compound, space group, system, theory, remark, result
Al₄CON₂, No. 121, at 300 kelvin, r2SCAN, -, lattice thermal conductivity κL 89 W/(m·K); isotope-pure lattice thermal conductivity (LTC) 89 W/(m·K); phonon thermal conductivity κph in grains of size 100 nm 46 W/(m·K); thermal diffusivity of the lattice 37 mm²/s; volumetric specific heat at constant volume 2.42 MJ/(m³ K); heat-capacity-weighted anharmonic phonon linewidth as a percentage of frequency 0.32
RuMgO₄, No. 13, at 600 kelvin, r2SCAN, -, "lattice thermal conductivity along the a axis 3.2 W/(m·K); κL,b 2.8 W/(m·K); lattice thermal conductivity along the c axis 6.2 W/(m·K)"
ordered AgInTe₁.₅Se₀.₅, No. 5, at 300 kelvin, r2SCAN+rVV10, -, lattice thermal conductivity κL 1.1 W/(m·K); isotope-pure lattice thermal conductivity (LTC) 1.1 W/(m·K); phonon thermal conductivity κph in grains of size 100 nm 0.73 W/(m·K); thermal diffusivity of the lattice 0.86 mm²/s; volumetric specific heat at constant volume 1.26 MJ/(m³ K); heat-capacity-weighted anharmonic phonon linewidth as a percentage of frequency 6.1
IrK₄O₄, No. 12, at 300 kelvin, r2SCAN, -, "lattice thermal conductivity along the a axis 1.3 W/(m·K); κL,b 1.9 W/(m·K); lattice thermal conductivity along the c axis 1.5 W/(m·K)"
Pt₄BaAs₆, No. 15, at 300 kelvin, r2SCAN, -, lattice thermal conductivity κL 9.1 W/(m·K); isotope-pure lattice thermal conductivity (LTC) 9.1 W/(m·K); phonon thermal conductivity κph in grains of size 100 nm 4.6 W/(m·K); thermal diffusivity of the lattice 4.7 mm²/s; volumetric specific heat at constant volume 1.94 MJ/(m³ K); heat-capacity-weighted anharmonic phonon linewidth as a percentage of frequency 0.45
InBa₄SbO₈, No. 65, at 600 kelvin, r2SCAN, -, "lattice thermal conductivity along the a axis 1.9 W/(m·K); κL,b 1.6 W/(m·K); lattice thermal conductivity along the c axis 1.9 W/(m·K)"
TlErSe2, R-3m, at 300 K, r2SCAN+rVV10, -, lattice thermal conductivity κL 1.6 W/(m·K); isotope-pure lattice thermal conductivity (LTC) 1.6 W/(m·K); phonon thermal conductivity κph in grains of size 100 nm 1.2 W/(m·K); thermal diffusivity of the lattice 1.1 mm²/s; volumetric specific heat at constant volume 1.45 MJ/(m³ K); heat-capacity-weighted anharmonic phonon linewidth as a percentage of frequency 2.5
Cr₄InNiSe₈, No. 216, at 300 kelvin, r2SCAN, -, lattice thermal conductivity κL 8.4 W/(m·K); isotope-pure lattice thermal conductivity (LTC) 8.6 W/(m·K); phonon thermal conductivity κph in grains of size 100 nm 4.2 W/(m·K); thermal diffusivity of the lattice 4.6 mm²/s; volumetric specific heat at constant volume 1.83 MJ/(m³ K); heat-capacity-weighted anharmonic phonon linewidth as a percentage of frequency 0.70
Nb₂Ni₄O₉, No. 60, at 600 kelvin, r2SCAN+U, -, lattice thermal conductivity κL 3.0 W/(m·K); isotope-pure lattice thermal conductivity (LTC) 3.1 W/(m·K); phonon thermal conductivity κph in grains of size 100 nm 2.6 W/(m·K); thermal diffusivity of the lattice 0.84 mm²/s; volumetric specific heat at constant volume 3.63 MJ/(m³ K); heat-capacity-weighted anharmonic phonon linewidth as a percentage of frequency 4.9
SnB2O3F2, P31m, at 600 K, r2SCAN+rVV10, -, "lattice thermal conductivity along the a axis 7.3 W/(m·K); κL,b 7.3 W/(m·K); lattice thermal conductivity along the c axis 2.2 W/(m·K)"
D019 WIr3, P63/mmc, at 600 K, r2SCAN, "metallic, and in good metals electrons carry most of the heat; by r2SCAN, their part is 41 W/(m K) at 300 K; the lattice part leaves out scattering by electrons, so may be too high", lattice thermal conductivity κL 11 W/(m·K); isotope-pure lattice thermal conductivity (LTC) 11 W/(m·K); phonon thermal conductivity κph in grains of size 100 nm 8.9 W/(m·K); thermal diffusivity of the lattice 3.8 mm²/s; volumetric specific heat at constant volume 2.84 MJ/(m³ K); heat-capacity-weighted anharmonic phonon linewidth as a percentage of frequency 0.57
V₂Cr₂MgS₈, No. 44, at 300 kelvin, r2SCAN, -, lattice thermal conductivity κL 1.6 W/(m·K); isotope-pure lattice thermal conductivity (LTC) 1.6 W/(m·K); phonon thermal conductivity κph in grains of size 100 nm 1.1 W/(m·K); thermal diffusivity of the lattice 0.79 mm²/s; volumetric specific heat at constant volume 1.95 MJ/(m³ K); heat-capacity-weighted anharmonic phonon linewidth as a percentage of frequency 4.4
matlockite-type SrClF, P4/nmm, at 300 K, r2SCAN, -, lattice thermal conductivity κL 3.3 W/(m·K); isotope-pure lattice thermal conductivity (LTC) 3.3 W/(m·K); phonon thermal conductivity κph in grains of size 100 nm 2.7 W/(m·K); thermal diffusivity of the lattice 1.7 mm²/s; volumetric specific heat at constant volume 1.95 MJ/(m³ K); heat-capacity-weighted anharmonic phonon linewidth as a percentage of frequency 2.3
BaGeSe3, Cmce, at 300 K, r2SCAN+rVV10, -, lattice thermal conductivity κL 0.65 W/(m·K); isotope-pure lattice thermal conductivity (LTC) 0.66 W/(m·K); phonon thermal conductivity κph in grains of size 100 nm 0.54 W/(m·K); thermal diffusivity of the lattice 0.48 mm²/s; volumetric specific heat at constant volume 1.37 MJ/(m³ K); heat-capacity-weighted anharmonic phonon linewidth as a percentage of frequency 4.3
langasite-type TaGa₃Ba₃Si₂O₁₄, -, at 600 kelvin, r2SCAN, -, lattice thermal conductivity κL 1.7 W/(m·K); isotope-pure lattice thermal conductivity (LTC) 1.7 W/(m·K); phonon thermal conductivity κph in grains of size 100 nm 1.4 W/(m·K); thermal diffusivity of the lattice 0.64 mm²/s; volumetric specific heat at constant volume 2.64 MJ/(m³ K); heat-capacity-weighted anharmonic phonon linewidth as a percentage of frequency 5.3
SmSeO₃Cl, No. 62, at 300 kelvin, r2SCAN, -, lattice thermal conductivity κL 1.7 W/(m·K); isotope-pure lattice thermal conductivity (LTC) 1.7 W/(m·K); phonon thermal conductivity κph in grains of size 100 nm 1.4 W/(m·K); thermal diffusivity of the lattice 0.98 mm²/s; volumetric specific heat at constant volume 1.72 MJ/(m³ K); heat-capacity-weighted anharmonic phonon linewidth as a percentage of frequency 3.8
CuYF₆, No. 148, at 300 kelvin, r2SCAN, -, "lattice thermal conductivity along the a axis 2.4 W/(m·K); κL,b 2.4 W/(m·K); lattice thermal conductivity along the c axis 3.8 W/(m·K)"
CrZnO₄, No. 63, at 300 kelvin, r2SCAN, -, "lattice thermal conductivity along the a axis 6.0 W/(m·K); κL,b 3.9 W/(m·K); lattice thermal conductivity along the c axis 3.7 W/(m·K)"
wurtzite-derived TiZnN₂, -, at 600 kelvin, r2SCAN, -, lattice thermal conductivity κL 11 W/(m·K); isotope-pure lattice thermal conductivity (LTC) 11 W/(m·K); phonon thermal conductivity κph in grains of size 100 nm 6.1 W/(m·K); thermal diffusivity of the lattice 3.5 mm²/s; volumetric specific heat at constant volume 3.17 MJ/(m³ K); heat-capacity-weighted anharmonic phonon linewidth as a percentage of frequency 2.7
BeCdSe₂, No. 33, at 600 kelvin, r2SCAN, -, lattice thermal conductivity κL 3.0 W/(m·K); isotope-pure lattice thermal conductivity (LTC) 3.0 W/(m·K); phonon thermal conductivity κph in grains of size 100 nm 1.6 W/(m·K); thermal diffusivity of the lattice 1.6 mm²/s; volumetric specific heat at constant volume 1.81 MJ/(m³ K); heat-capacity-weighted anharmonic phonon linewidth as a percentage of frequency 2.4
Ce₄N₂Se₃, No. 15, at 600 kelvin, r2SCAN, -, "lattice thermal conductivity along the a axis 1.1 W/(m·K); κL,b 1.3 W/(m·K); lattice thermal conductivity along the c axis 1.1 W/(m·K)"
ZrMnCa₂O₆, No. 14, at 600 kelvin, r2SCAN+U, -, lattice thermal conductivity κL 3.3 W/(m·K); isotope-pure lattice thermal conductivity (LTC) 3.3 W/(m·K); phonon thermal conductivity κph in grains of size 100 nm 2.9 W/(m·K); thermal diffusivity of the lattice 1.0 mm²/s; volumetric specific heat at constant volume 3.33 MJ/(m³ K); heat-capacity-weighted anharmonic phonon linewidth as a percentage of frequency 4.2
Ca5MgS6, C2/m, at 300 K, r2SCAN, -, lattice thermal conductivity κL 8.4 W/(m·K); isotope-pure lattice thermal conductivity (LTC) 8.5 W/(m·K); phonon thermal conductivity κph in grains of size 100 nm 5.5 W/(m·K); thermal diffusivity of the lattice 4.9 mm²/s; volumetric specific heat at constant volume 1.72 MJ/(m³ K); heat-capacity-weighted anharmonic phonon linewidth as a percentage of frequency 1.4
MnP₂O₈, No. 15, at 300 kelvin, r2SCAN+U, -, "lattice thermal conductivity along the a axis 13 W/(m·K); κL,b 7.8 W/(m·K); lattice thermal conductivity along the c axis 5.8 W/(m·K)"